Simulation summary

Q: What does r²SCAN give for LaNiSb2 (P4/nmm) (-0.5% biaxial strain in the (110) plane)?
A: The lattice strain perpendicular to the (110) planes is 0.411 %.

Task: estimate the r²SCAN result for B3N2P (No. 119) (+0.75% biaxial strain parallel to (110)).
Answer: lattice strain perpendicular to the (110) planes -0.325 %

Task: estimate the r²SCAN result for ZnIr2Zr (No. 123) (-0.75% biaxial strain parallel to (110)).
Answer: lattice strain perpendicular to the (110) planes 0.601 %

Task: estimate the HSE06 result for tetragonal SrC2 (I4/mmm) (+1.2% biaxial strain in the (110) plane).
Answer: lattice strain perpendicular to the (110) planes -0.450 %